DFT results

crystal; case; theory; remark; result
F-terminated Si(100)-(2×1) (one F per dimer atom); "etch step F2(g) → F (on a further Si and a further Si) + F (on the site's own Si), with the surface's Si-Si parted (the first reaction of F2 near the Si-Si back bond of (*Ge)(*Si)SiF2; once the site has reacted with 1 F2; Ge in place of one of the site's Si neighbours), simulation cell of 1.18 nm²"; r2SCAN+rVV10; not checked against measurements; "initial-state adsorption energy Ead (negative for binding) -0.19 eV; energy change on forming the product from the separated reactants -6.11 eV"
α-cristobalite SiO2(101) slab with 4.9 single Si–OH groups per square nanometer of surface; "reaction O-InMe2* + NH2 → O-InMe(CH2)* + NH3 (hydrogen abstraction by a radical; following O-H* + InMe3 → O-InMe2* + CH4; the grafted In is bonded to one O and one OH of the surface), in-plane supercell area of 1.63 nm²"; rev-vdW-DF2//r2SCAN+rVV10; "not checked against measurements; no other adsorption site was searched"; reactant Ead (negative for exothermic adsorption) -0.21 eV